Crystal, Space group, Case, Functional, Remark, Result
Sc2Co6B, "Fm-3m, No. 225", "v_Co[0], 36 atoms/cell", GGA-PBEsol, -, largest shift of a host atom 0.248 Å
WCr4Al, "F-43m, No. 216", "Sb_Cr, on 1 of 16 sublattice sites", r²SCAN, -, density of states within about 0.4 eV of the Fermi level 0.589 states/eV per atom
YRh4Si2, P42/mnm, "Al substituting for Si, 1 in 8", r²SCAN+SOC, doubtful: it includes the strain energy of another functional's geometry, substitution energy 0.67 eV
Y3O, "P6_322, No. 182", "O_i[0], yttrium-rich, 24 atoms/cell", r²SCAN, -, formation energy -0.09 eV